Calculated properties

O-site vacancy in a stack of orthorhombic Hf0.5Zr0.5O2 between two TiN(111) contacts with O added at an areal density of 5.6 nm⁻², 1.3 Å from the electrode's outer plane at interface 2, at a site bonded to 3 Ti + 1 Zr, 6.3×10¹³ per cm² by HSE06 (remark: one site in one model; run without spin; not checked against measurements) => E^f at EF of the metal electrode, vs. O2 molecules 5.44 eV, ΔE_scav for O from this site to an interstitial position in the bulk-like part of the electrode (< 0 favourable) 6.52 eV, O scavenging energy, site to pre-existing electrode N vacancy (negative if favorable) 0.99 eV, ΔE(O: this site → nearer interface), negative if favorable 1.59 eV
gas-phase dissociative ionization e⁻ + SiHMeCl2 → SiHCl2⁺ + CH3 + 2 e⁻ by CCSD(T)//ωB97X-D3(BJ) (remark: not checked against measurements) => thermodynamic energy threshold E_thr at 0 K 11.74 eV
dried amorphous SiO2, with strained, exposed Si and 1.4 free OH per nm², Cl atom (in BCl2; bonded to B; one of 2 alike) of reacted BCl3 (split into BCl2 (on O) and Cl (on Si)), coverage 0.69 per nm² by r2SCAN ΔSCF on r2SCAN+rVV10 geometries (remark: its lab check passed, but had no case like this; one small patch, and a learned potential made the glass; the surface is metastable, as it has a lower form; other products may be lower) => Cl 2p3/2 XPS peak position on a binding-energy scale zeroed at the adsorbate-free surface's vacuum level and calibrated with one measured line 206.05 eV
diamond cubic Si, substitutional Mn dopant, in its lowest form at each charge by HSE06 (remark: it may have changed its form) => (-1/-2) charge transition level above the VBM at -1% strain under uniaxial stress along [110], most favorable defect orientation 0.992 eV
Ru(0001) (clean surface), N atom (bonded to 2 H, and to 2 Ru of the surface) of intact adsorbed NH2, coverage 0.99 per nm² by r2SCAN+rVV10 => d_N-H 1.02 angstrom, adsorbate–surface N–Ru bond length 2.11 angstrom, vertical position with respect to the top non-H surface atom prior to adsorption 1.7 angstrom
Nb-substituted ZnO (P63mc, Zn-site dopant fraction 2.08%, dopant density 8.8×10²⁰ cm⁻³), periodic array of neutral dopants, at the undoped r2SCAN lattice, site symmetry m, no spin-orbit coupling by r2SCAN (remark: not checked against measurements; another form is close in energy, and other methods may prefer it) => v_doped/v_undoped (band velocity at the Fermi surface, supercell folding corrected) 0.98, spectral weight of the unfolded band at the Fermi surface 96 %, Nb character of the band at the Fermi surface 1.0 %, projected weight of the undoped band on the atom to be replaced, at the Fermi surface 0.9 %
H2O/2OH defect from one additional water molecule in amorphous In-Ga-Zn-O (cation composition 1:3:2), Fermi level at the conduction band minimum, against water vapour by HSE06 (remark: a learned potential made the glass; not checked against measurements, and a related check on crystals missed; without dispersion) => standard deviation over sites beside voids of the formation energy (charge 0, as two hydroxyls) 0.28 eV, standard deviation over sites beside voids of the formation energy (charge 0, as a whole molecule) 0.20 eV
Ti(HBr)(NH)Br3(a) → Ti(NH)Br3(a) + HBr(a), TiN(100), N/Ti termination by harmonic transition-state theory on RPBE//rev-vdW-DF2 (remark: freeing the products takes more than this barrier; a reactant or product has no intact minimum) => decadic logarithm of the forward rate coefficient in s⁻¹ at 200 °C 12.7, decadic logarithm of the forward rate coefficient in s⁻¹ at 300 °C 12.6, decadic logarithm of the forward rate coefficient in s⁻¹ at 400 °C 12.5
2-cation-layer unsupported (010) slab of polar Pmn2_1 HfO2, indexed on a 3.4 × 5.1 × 3.8 Å cell, bare by r2SCAN+rVV10 (remark: not checked against measurements) => interlayer spacing between cation layers 1 and 2 (numbered from the surface, averaged over both faces) 2.465 angstrom
organosilicate glass (SiCOH) with two methyl groups to three Si (modelled as Si27C18O45H54), reaction Si-O + H2 → Si-H + H-O of one molecule with one Si-O bond, at one 1.64 Å bond picked for a low transition state, with the attacked Si bonded to 3 O and 1 C, and the leaving O to 2 Si at an angle of 127° to the bond by PBE0-D3(BJ) on r2SCAN+rVV10 geometries (remark: not checked against measurements; the glass is a bond-switching model) => ΔE(free molecule + empty glass → pre-reaction complex) 0.02 eV
Rh(111) (clean surface), O atom (in CO; bonded to C; one of 2 alike) of reacted Mo(CO)6 (split into C4MoO4 (on Rh) and 2 × CO (on Rh)), coverage 1.01 per nm² by r2SCAN+rVV10 (remark: other products may be lower) => d_O-C 1.18 angstrom, vertical position with respect to the top non-H surface atom prior to adsorption 2.6 angstrom
gas-phase reaction Pt(PMe3)3 → Pt(PMe3)2 + PMe3 by PBE0-D3(BJ) => d(Pt-P) to the leaving ligand in the reactant 2.251 angstrom, total Wiberg-Mayer bond order to the dissociating ligand 0.55, relaxed bond stiffness (inverse compliance) of the bond being cleaved 186 N/m, q_Bader(leaving ligand) in the reactant 0.18 e, De (frozen fragment geometries) 194 kJ/mol
amorphous In-Ga oxide (In:Ga = 2:1), Ga atom (bonded to 5 O; 3.32 Å from the defect) at an O vacancy (charge +2; the missing O was bonded to 3 In and 1 Ga; nearest metals Ga at 2.1 Å, In at 2.2 Å, In at 2.6 Å, In at 2.6 Å and Ga at 3.3 Å) by r2SCAN (remark: not checked against measurements; a learned potential made the glass; without the cell's charged background, about 0.2 eV higher per unit of positive charge; with the core hole its sign may differ) => initial-state ΔBE(Ga 1s) vs. the Ga mean in the defect-free film 0.04 eV, defect-induced initial-state shift in the Ga 1s binding energy of the same atom 0.09 eV
NbAl3 (I4/mmm), Si atom occupying an Al lattice site, the 4d Al site, D022 structure by r2SCAN => relaxation volume in a 256-site supercell -3.7 Å^3, shortest defect–Al distance 2.69 angstrom, Bader charge of the Si defect atom -1.51 e
amorphous In-Ga-Zn oxide (In:Ga:Zn = 2:2:1), Ga atom (bonded to 5 O at 1.84 to 2.13 Å), defect-free, quenched sample 5 by r2SCAN (remark: such values missed their lab check; a learned potential made the glass) => ⁷¹Ga quadrupolar coupling constant C_Q 8.1 MHz, quadrupolar asymmetry parameter ηQ 0.62
gaseous (cyclopentadienyl)tris(dimethylamido)zirconium (ZrCp(NMe2)3), Zr atom (bonded to 3 N and 5 C), isolated molecule by RPBE ΔSCF on r2SCAN+rVV10 geometries (remark: its lab check passed, but lacked some of these elements; less sure for a transition metal in a compound) => ΔEB(Zr 3d5/2) relative to Zr bound to 4 Cl in ZrCl4(g) -3.74 eV
the reaction SiH2Cl2* → SiHCl2* + H* on Si-terminated TaSi2(10-12) by harmonic transition-state theory on RPBE//rev-vdW-DF2 => decadic logarithm of the forward rate coefficient in s⁻¹ at 200 °C 12.9, decadic logarithm of the forward rate coefficient in s⁻¹ at 300 °C 13.0, decadic logarithm of the forward rate coefficient in s⁻¹ at 400 °C 13.0, log10 kb (s⁻¹ per site, unit coverages) at 300 °C 9.9, log10 of the reaction probability per incident gas molecule at 300 °C -4.4
second TS of H3PO4-promoted hydrolytic Si–N bond scission in aqueous Si(NH2)2F-NH2 (a molecular model of silicon nitride), 3 further explicit waters, etchant at 1 mol/L, associative path; at this point: 2 H transfers by B3LYP-D4/C-PCM => d(Si–N) for the bond to the leaving group 1.790 angstrom, modulus of the imaginary frequency ωi 925 cm⁻¹
one titanium atom on an unsupported 1H-WSe2 monolayer with two neighbouring selenium vacancies on the upper side by HSE06+rVV10 on r2SCAN+rVV10 geometries (remark: the same calculation in r2SCAN+rVV10 missed its lab check) => maximum binding energy over all sites, relative to the free atom (positive = bound) 5.00 eV, energy of the lowest-energy site referenced to the adatom on the pristine sheet -3.64 eV
CH3NHCH2CH2N(CH3)CH3* → CH3N(CH3)CH2CH2NCH3* + H* on Ni/Si-terminated NiSi(111) by harmonic transition-state theory on optB88-vdW//rev-vdW-DF2 (remark: the same calculation in rev-vdW-DF2 missed its lab check on barriers) => decadic logarithm of the forward rate coefficient in s⁻¹ at 200 °C 8.6, decadic logarithm of the forward rate coefficient in s⁻¹ at 300 °C 9.5, decadic logarithm of the forward rate coefficient in s⁻¹ at 400 °C 10.1, log10 kb (s⁻¹ per site, unit coverages) at 300 °C 1.1, log10 of the reaction probability per incident gas molecule at 300 °C 0.0
bixbyite In2O3 (Ia-3), Al atom occupying an In lattice site, on the In site with 6 O neighbours at a mean 2.19 Å, net spin 1 μB at charge +1 and 0 μB at charge 0, in a metastable form at charge 0 by HSE06 => (1+/0) thermodynamic transition level above the valence band edge 0.60 eV, donor ionization energy (1+/0) 2.01 eV
BN (F-43m), in shear on (111) along [1-10], other stresses relaxed by r2SCAN => minimum phonon frequency over q-points commensurate with a small supercell at a shear strain of 28% (excluding acoustic modes at Γ, imaginary given as negative) 13.65 THz
InGaZnO4 in a low-density amorphous state at 4.75 g/cm³, O atom (bonded to 1 In, 1 Ga and 2 Zn at 1.89 to 2.26 Å), defect-free, quenched sample 2 by HSE06 on r2SCAN geometries (remark: such values missed their lab check; a learned potential made the glass) => ¹⁷O quadrupole coupling C_Q (eQV_zz/h) -3.27 MHz
Ga2O3 (amorphous), O atom (bonded to 3 Ga; 3.60 Å from the defect) at interstitial H (charge -1; as a hydroxyl; nearest metals Ga at 2.0 Å, Ga at 2.5 Å, Ga at 2.5 Å, Ga at 3.1 Å and Ga at 3.7 Å) by r2SCAN (remark: not checked against measurements; a learned potential made the glass; metals trap two of the electrons, and in HSE06 such forms are almost never as stable as charge +1; without the cell's charged background, about 0.2 eV higher per unit of positive charge; with the core hole its sign may differ) => initial-state ΔBE(O 1s) vs. the O mean in the defect-free film -0.53 eV, defect-induced initial-state shift in the O 1s binding energy of the same atom 0.05 eV
N on O's site with added H near the interface of amorphous HfO2 on amorphous InGaZn4O7, 6.7 Å into the amorphous InGaZn4O7 from interface 1 by HISS (remark: one site in one model; shallow levels aren't counted; the passivant doesn't stay bonded at the defect; includes a wider rearrangement of the stack; its depth differs with its charge) => lowest-formation-energy charge state with the Fermi level at the valence band edge of amorphous InGaZn4O7 4 e, equilibrium defect charge in the n-type limit, EF = EC of amorphous InGaZn4O7 0.00 e
GaN (space group P63mc) doped with 2.7×10²¹ cm⁻³ Sn (6.25% of the Ga sublattice), periodic array of neutral dopants, at the undoped r2SCAN lattice, no spin-orbit coupling by LAK on r2SCAN geometries (remark: not checked against measurements) => free-electron density normalized to the dopant density (n/N_dop) 1
gaseous B(OiPr)3, name: triisopropoxyborane by ωB97M-V without VV10//ωB97X-D3(BJ) => dipole moment 0.05 D
monolayer MoS2, with one top S in 16 missing, etch step SOCl2(g) → Cl (on 3 Mo) + SOCl (near the surface, with no covalent bond to it) (SOCl2 breaking its S-Cl bond), 1.40 nm² cell by transition-state theory on rev-vdW-DF2//r2SCAN+rVV10 (remark: not checked against measurements; the path was followed in a higher electronic state) => log10 of the forward rate per vacant site (s⁻¹) from the gas at a reactant partial pressure of 1 Torr and 250 °C 3.2, log10 of the forward rate per vacant site (s⁻¹) from the gas at a reactant partial pressure of 1 Torr and 600 °C 2.6, log10 of the rate constant in s⁻¹ for reaction from the adsorbed state at 25 °C 10.2, log10 of the rate constant in s⁻¹ for reaction from the adsorbed state at 250 °C 11.1, log10 of the rate constant in s⁻¹ for reaction from the adsorbed state at 600 °C 11.5
Si2H6 adsorbed on Si-terminated tetragonal MoSi2(112) precovered with 19.4 Mo per nm², 1.24 nm² cell by rev-vdW-DF2 (remark: this method missed its lab check on clean surfaces; the surface itself rearranges; the layer rearranges into a lower form than its reference; an adsorbed state may be short-lived; it may split as it lands; it binds differently on the clean surface) => change in adsorption energy relative to the clean surface (positive = weaker binding) -2.93 eV
Al(CH2CHCH2)Cl2(a) → AlCl2(a) + CH2CHCH2(a), RhAl(110), Al/Rh termination by rev-vdW-DF2 => dTS(Al-C), breaking bond 2.90 angstrom, magnitude of the TS imaginary frequency with the slab atoms held fixed 110 cm⁻¹, net charge on the adsorbate at the saddle point (Bader partitioning) -0.19 e, ZPE correction to the forward barrier -0.02 eV
C (Fd-3m), complex of a substitutional Si dopant and H in an interstitial position, in its lowest form at each charge by DD-r2SCAN => lowest principal elastic dipole moment at charge +1 and EF = Ev (positive sign: defect expands the lattice) 30.9 eV, intermediate principal value of the force dipole tensor (elastic dipole, positive for dilation of the crystal) in the +1 charge state, EF at the valence band top 31.5 eV, highest principal component of the elastic dipole tensor, P_max (charge state +1, Fermi level at the valence band maximum, positive for expansion of the host) 51.5 eV
an extra Na atom in amorphous Ti42C17N41, relaxed from the largest voids, mean over sites by RPBE on r2SCAN geometries (remark: the same calculation in r2SCAN missed its lab check; a learned potential made the glass; single hops understate the barrier to diffusion) => minimum single-hop barrier 0.86 eV, dissolution energy at the saddle point of the lowest-barrier hop, relative to bulk Na 1.02 eV